Task: estimate the SevenNet-l3i5 (machine-learned potential) result for Sr4Fe2NiPtO12 [I4/mmm] (remark: doubtful: the cell and its end members may not have kept one structure).
Answer: excess enthalpy over a mechanical mixture of P4/mmm Sr2FeNiO6 and P4/mmm Sr2FePtO6 -45.45 meV/atom